First-principles data

* Ta₂W₂Ru (No. 139): DFT (r2SCAN) Drude plasma frequency 4.73 eV, root-mean-square Fermi velocity 4.61 ×10⁵ m/s, λ × ρ_0 12.1 ×10⁻¹⁶ Ω m², minimum plasma frequency 4.25 eV, largest principal plasma frequency 4.95 eV, best-axis ρλ 10.9 ×10⁻¹⁶ Ω m²